First-principles data

- Ba2ZrTiSe6 (barium zirconium titanium selenide) (space group Fm-3m, cubic): r²SCAN formation energy -1.8 eV/atom
- SiO2 (space group C2221, orthorhombic): PET-OMAD-S (machine-learned potential) lowest optical-branch frequency at the BZ center (negative for an imaginary mode) 43.15 cm⁻¹
- La3Tl2Zn (space group P-3m1): PET-OMat-S (machine-learned potential) K_0 42 GPa
- In2AsSb (space group Pmm2, orthorhombic): GGA-PBEsol mean atomic volume 31 Å³/atom
- CdPb4STe4 (space group R-3m, rhombohedral): HSE06 mean atomic volume 31 Å³/atom
- Sn2GeSi (space group P-6m2): HSE12s (remark: without LO-TO splitting) highest Γ-point phonon frequency 446 cm⁻¹
- Zn2MgS2Te (space group P3m1, trigonal): GGA-PBEsol mean atomic volume 23 Å³/atom
- intermetallic Ti4AlSn (space group C2/m, monoclinic): GGA-PBEsol mean atomic volume 17 Å³/atom
- fluorite-type CoSi2 (space group Fm-3m), +3% biaxial strain in the (110) plane: GGA-PBEsol near-Fermi-level density of states (DOS, window half-width ≈ 0.2 eV) 0.363 states/eV per atom, average band velocity magnitude at E_F 6.949 10⁵ m/s, orientationally averaged unscreened plasma frequency 6.215 eV, product of resistivity and electron mean free path, averaged over directions 9.496 10⁻¹⁶ Ω m², E_strain 19.61 meV/atom, average in-plane stress (tensile positive) 7.330 GPa; vs observed: unstrained CoSi2 (Fm-3m): plasma energy 5.8 eV (optical)
- SrCaCu2Si2 (strontium calcium copper silicide) (space group P4mm, tetragonal): PET-OMat-S (machine-learned potential) (remark: without LO-TO splitting) highest Γ-point phonon frequency 277 cm⁻¹
- La2Cu2Zn (space group Immm): PET-OMat-S (machine-learned potential) lowest optical-branch frequency at the BZ center (negative for an imaginary mode) 74.14 cm⁻¹
- ZrZn5 (space group Cmmm): PET-OMat-S (machine-learned potential) (remark: without LO-TO splitting) highest Γ-point phonon frequency 218 cm⁻¹